- palladium at the coincidence-lattice interface of rhodium (111) with the aluminum-terminated (0001) face of α-phase Al<sub>2</sub>O<sub>3</sub>, lowest-energy site, one solute atom per 0.75 nm², 3:1 surface unit cell match, twist angle 30°, Al<sub>2</sub>O<sub>3</sub> strain -2.2% and -2.2%: r²SCAN (remark: an idealized interface, with no sites tried inside the Al2O3; the host has moments that may be an artifact) shortest Pd-O distance from the solute 2.43 Å, shortest Pd-Al distance from the solute 2.51 Å, shortest Pd-Rh distance from the solute 2.64 Å, Hirshfeld-projected local moment on the Pd impurity atom 0.01 μ_B, palladium solute atomic volume from Voronoi analysis 14.0 Å³